Simulation summary

Q: What does r2SCAN+rVV10 give for a t-HfO2 (110) slab in vacuum (P42/nmc, 6 cation layers) (indexing cell 3.6 Å × 3.6 Å × 5.2 Å, HF uptake of 2 per 26 Å² per side) (remark: not checked against measurements; it may have no barrier to the lower form; only metastable)?
A: The mean surface M–(μ_2-F) bond distance is 2.19 Å, the mean net Bader charge of surface F coordinated to 2 metal atoms is -0.77 e, the ⟨M–OH⟩ bond length for surface OH shared by 2 metal centers is 2.15 Å and the mean Bader charge of surface μ_2-OH is -0.64 e.

Task: estimate the r2SCAN+rVV10 result for a free-standing (001) slab of polar orthorhombic (Pca21) Hf0.5Zr0.5O2 with 4 cation layers (2 O removed per 26 Å² on each side and 2 F added for each one removed, polar axis along [001], Hf and Zr on alternating planes, faces identified by the as-cut polarization) (remark: not checked against measurements; the film left that phase as it relaxed, and what it became depends on the search).
Answer: ⟨dM–F⟩ for μ_2-F at the positive polar surface 2.11 Å, average Bader charge on F atoms bonded to 2 cations at the positively polarized surface -0.75 e, ⟨dM–O⟩ for μ_3-O at the positive polar surface 2.07 Å and average Bader charge on O atoms bonded to 3 cations at the positively polarized surface -1.29 e